With HSE06+D3, we obtain for Hg3TiO2F6 (R-3m) a cell volume per atom of 14 Å3/atom.
Calculations on Sn7CoHg8Ag16Se8S24 (Cm, no. 8) with r²SCAN+rVV10 yield a cell volume per atom of 25 Å3/atom.